formula; space group; theory; result
Pt5AlP; P4/mmm; r2SCAN; "shear modulus of elasticity 81.6 GPa; E 220 GPa; negative ratio of transverse to axial strain 0.35; D_calc 16.4 g/cc; B 241 GPa; universal anisotropy index A^U 0.78"
monoclinic Cr2 Cs6 O7; P2₁/c; r2SCAN+U; "hole mass 14° off the a-axis 7.2 m0; mh at 14° to the (001) plane normal 23 m0"